DFT results

r2SCAN gives CuPdSrAs2 (space group P4/nmm) a quadrupole coupling size (Cu) of 2.62 MHz and a highest NQR line (Cu) of 1.31 MHz.
r2SCAN predicts that Zn4NbZr (space group F-43m) has a quadrupole coupling size (Nb) of 22.6 MHz, a highest NQR line (Nb) of 3.77 MHz, a field gradient Vzz (Zn) of 4.72 ×10²¹ V/m², a field gradient's asymmetry (Zn) of 0.00, a quadrupole coupling size (Zn) of 13.9 MHz and a highest NQR line (Zn) of 4.18 MHz.
r2SCAN predicts that Ru2MgBaGe2 (space group P4mm) has a quadrupole coupling size (Mg) of 0.900 MHz, a highest NQR line (Mg) of 0.270 MHz, a field gradient Vzz (Ru) of 5.36 ×10²¹ V/m², a field gradient's asymmetry (Ru) of 0.12, a quadrupole coupling size (Ru) of 59.6 MHz and a highest NQR line (Ru) of 17.8 MHz.
r2SCAN predicts that ZnSrOSe (space group P212121) has a quadrupole coupling size (Zn) of 14.6 MHz, a highest NQR line (Zn) of 4.21 MHz, a field gradient Vzz (O) of 6.70 ×10²¹ V/m², a field gradient's asymmetry (O) of 0.32, a quadrupole coupling size (O) of 4.15 MHz and a highest NQR line (O) of 1.22 MHz.
r2SCAN+rVV10 gives Ba(OH)I·4H2O (space group P-1) a quadrupole coupling size (I) of 81.3 MHz and a highest NQR line (I) of 22.5 MHz.
r2SCAN gives Rh3MnV2 (space group Cmmm) a quadrupole coupling size (Mn) of 6.33 MHz and a highest NQR line (Mn) of 1.80 MHz.
r2SCAN+U+rVV10 gives TiAl2I4Br4 (space group C2/m) a quadrupole coupling size (Ti) of 29.6 MHz, a highest NQR line (Ti) of 6.18 MHz, a field gradient Vzz (I) of 37.8 ×10²¹ V/m², a field gradient's asymmetry (I) of 0.85, a quadrupole coupling size (I) of 629 MHz and a highest NQR line (I) of 170 MHz.
r2SCAN+U predicts that NiCuF4 (space group Cmmm) has a quadrupole coupling size (Ni) of 18.9 MHz and a highest NQR line (Ni) of 9.45 MHz.
r2SCAN+rVV10 predicts that antifluorite K2ReBr6 (space group Fm-3m) has a quadrupole coupling size (Br) of 227 MHz and a highest NQR line (Br) of 114 MHz.
r2SCAN gives Sr2Sb2O2Se3 (space group C2/m) a quadrupole coupling size (Sb) of 293 MHz, a highest NQR line (Sb) of 87.7 MHz, a field gradient Vzz (O) of 8.77 ×10²¹ V/m², a field gradient's asymmetry (O) of 0.03, a quadrupole coupling size (O) of 5.43 MHz and a highest NQR line (O) of 1.63 MHz.
r2SCAN gives AlAu8Mg2 (space group Immm) a quadrupole coupling size (Al) of 10.7 MHz and a highest NQR line (Al) of 3.17 MHz.
r2SCAN gives barium metaborate (BaB2O4) (space group Pbcn) a quadrupole coupling size (B) of 2.47 MHz and a highest NQR line (B) of 1.29 MHz.
r2SCAN+U+rVV10 gives KLiFe2I8 (space group C2/m) a quadrupole coupling size (Li) of 0.027 MHz, a highest NQR line (Li) of 0.015 MHz, a field gradient Vzz (Fe) of -1.43 ×10²¹ V/m² and a field gradient's asymmetry (Fe) of 0.18.
r2SCAN predicts that Ba2InGaO5 (space group Cmc21) has a quadrupole coupling size (Ga) of 24.1 MHz and a highest NQR line (Ga) of 13.8 MHz.
r2SCAN+rVV10 predicts that MgK3Rb3Cl8 (space group R-3m) has a quadrupole coupling size (K) of 2.42 MHz, a highest NQR line (K) of 1.26 MHz, a field gradient Vzz (Mg) of 0.056 ×10²¹ V/m², a field gradient's asymmetry (Mg) of 0.00, a quadrupole coupling size (Mg) of 0.268 MHz and a highest NQR line (Mg) of 0.080 MHz.
r2SCAN predicts that GaPd4Ca2As3 (space group P-4m2) has a quadrupole coupling size (Ga) of 25.9 MHz and a highest NQR line (Ga) of 12.9 MHz.
r2SCAN+U predicts that MnNaK2O4 (space group Fddd) has a quadrupole coupling size (Mn) of 6.35 MHz and a highest NQR line (Mn) of 1.77 MHz.
r2SCAN gives Pd2AuIn2 (space group P4/mbm) a quadrupole coupling size (In) of 206 MHz and a highest NQR line (In) of 32.6 MHz.
r2SCAN gives Al6PtLa2 (space group P-3m1) a quadrupole coupling size (Al) of 6.59 MHz and a highest NQR line (Al) of 1.89 MHz.
r2SCAN gives Ca2SrGeN (space group P4/mmm) a quadrupole coupling size (Ca) of 9.98 MHz, a highest NQR line (Ca) of 2.14 MHz, a field gradient Vzz (Ge) of -3.96 ×10²¹ V/m², a field gradient's asymmetry (Ge) of 0.00, a quadrupole coupling size (Ge) of 18.8 MHz and a highest NQR line (Ge) of 3.13 MHz.
r2SCAN predicts that BaMg4AuZn2 (space group R-3m) has a quadrupole coupling size (Zn) of 4.20 MHz and a highest NQR line (Zn) of 1.26 MHz.
r2SCAN+rVV10 predicts that hafnium(III) iodide (HfI3) (space group P63/mcm) has a quadrupole coupling size (I) of 323 MHz and a highest NQR line (I) of 86.9 MHz.
r2SCAN+rVV10 gives vanadium trifluoride oxide (VOF3) (space group P21/c) a quadrupole coupling size (O) of 1.50 MHz and a highest NQR line (O) of 0.437 MHz.
r2SCAN predicts that Al12Pd6Ca (space group R-3m) has a quadrupole coupling size (Pd) of 34.1 MHz and a highest NQR line (Pd) of 9.37 MHz.